Computed values

Task: estimate the PET-MAD result for the V4P3S(10-10) surface in P63/mmc, No. 194.
Answer: E_ads(H2, molecular) (MLIP energies and geometries) -0.19 eV

Q: What does PET-MAD give for the C54 TiGe2(311) surface?
A: The E_ads(H2, molecular) (MLIP energies and geometries) is -0.51 eV.

Task: estimate the PET-MAD result for the Mg4NiTe4(11-20) surface in R3m, No. 160.
Answer: E_ads(H2, molecular) (MLIP energies and geometries) -0.42 eV

Task: estimate the PET-MAD result for the Ni18SiSb17(10-10) surface in P-62m, No. 189.
Answer: E_ads(H2, molecular) (MLIP energies and geometries) -0.26 eV